Calculated properties

DFT (LDA) run on rock-salt GaN in Fm-3m finished: shear modulus (Hill average) = 163.3 GPa, Young's modulus (Hill average) = 400.5 GPa, elastic constant C11 = 380.6 GPa, elastic constant C12 = 175.6 GPa, elastic constant C44 = 223.1 GPa; vs lab value: GaN (P63mc): shear modulus = 120 GPa (isotropic average), Young's modulus = 295 GPa (nanoindentation)
PET-MAD-S 1.6 (machine-learned potential) run on In₃P₂As in #21 finished: shear modulus (Hill average) = 27.67 GPa, Young's modulus (Hill average) = 72.19 GPa, Poisson's ratio (Hill average) = 0.304, Vickers hardness (empirical estimate) = 4.179 GPa, longitudinal speed of sound in a polycrystal = 4.432 km/s, transverse speed of sound in a polycrystal = 2.351 km/s
SevenNet-l3i5 (machine-learned potential) run on HfNbO4 in Pc finished: shear modulus (Hill average) = 73.31 GPa, Young's modulus (Hill average) = 194.4 GPa, Poisson's ratio (Hill average) = 0.326, longitudinal speed of sound in a polycrystal = 5.843 km/s, transverse speed of sound in a polycrystal = 2.970 km/s, elastic Debye temperature = 443.3 K
DFT-PBE run on PbSnSSe in #25 (remark: doubtful) finished: shear modulus (Hill average) = 16.94 GPa, Young's modulus (Hill average) = 44.58 GPa, Poisson's ratio (Hill average) = 0.316, longitudinal speed of sound in a polycrystal = 3.131 km/s, transverse speed of sound in a polycrystal = 1.624 km/s, elastic Debye temperature = 177.7 K